When a Ti2NCl(10-10) slab (space group P-3m1) (7.9-Å-thick slab) is calculated with DFT-PBEsol, the density of states within about 0.2 eV of the Fermi energy is 0.579 states/eV per atom.

We ran DFT-PBEsol on Fe2Si (space group P-3m1) and found that its density of states within about 0.2 eV of the Fermi energy is 0.587 states/eV per atom, its spin polarization near the Fermi level is 51.72 % and its largest single-site spin moment (m_max) is 2.517 Bohr magnetons.